{"formula": "cubic HfIr3", "sg": "Pm-3m", "case": "ε_biax = -1.2% in the (001) plane", "xc": "PBE", "theoretical band gap [eV]": 0.00}
{"formula": "rhombohedral Zr2CN", "sg": "R-3m", "xc": "rev-vdW-DF2", "density of states within about 0.2 eV of the Fermi level [states/eV per atom]": 0.257, "mean Fermi velocity [10⁵ m/s]": 8.199}